{"compound": "L11 PtCu", "system": "ε_[0001] = -2%, uniaxial", "method": "DFT (LDA)", "mean atomic volume [Å³/atom]": 12.9}
{"compound": "rhombohedral AsSbSTe2", "space_group": "R3m, no. 160", "method": "DFT-PBEsol", "mean atomic volume [Å³/atom]": 26.1}